Calculated properties

[harmonic transition-state theory on RPBE//rev-vdW-DF2] surface dissociation step Al(C2H5)F* + * → Al(C2H5)* + F* on Al/Ir-terminated IrAl(110): decadic logarithm of the forward rate coefficient in s⁻¹ at 200 °C = 4.9, decadic logarithm of the forward rate coefficient in s⁻¹ at 300 °C = 6.4, decadic logarithm of the forward rate coefficient in s⁻¹ at 400 °C = 7.4, log10 of the reverse rate constant in s⁻¹ at 300 °C, per site at unit coverages = 11.6
[LAK] trigonal In3Pt2 (P-3m1, #164), r2SCAN-relaxed structure: areal ballistic conductance for transport normal to the (0001) plane = 0.292 ×10¹⁵ S/m², areal ballistic conductance for transport normal to the (10-10) plane = 0.433 ×10¹⁵ S/m², areal ballistic conductance for transport normal to the (11-20) plane = 0.426 ×10¹⁵ S/m², areal ballistic conductance for transport normal to the (10-11) plane = 0.397 ×10¹⁵ S/m²
[binary-encounter-Bethe (BEB) theory on Hartree-Fock orbitals with an ωB97M-V threshold] gaseous P(NH2)3, name: triaminophosphine (remark: not checked against measurements): maximum total electron-impact ionization cross section = 11.0 Å², electron kinetic energy at the ionisation cross-section peak (E_peak) = 75 eV
[PBE0-D3(BJ)/SMD//B3LYP-D4] aqueous cleavage of the B-N bond of B(OH)2-NHBH2 (a cluster model of boron nitride) by HF with H3O⁺, 3 extra explicit H2O, [preassociated etchant] = 1 M, associative mechanism (remark: this method missed its lab check): activation free energy at 25 °C (largest rise from the reactants or any earlier minimum) = 62.6 kJ mol⁻¹, per-bond log10 TST rate (rate in s⁻¹) for 1 M preassociated etchant at T = 25 °C = 1.8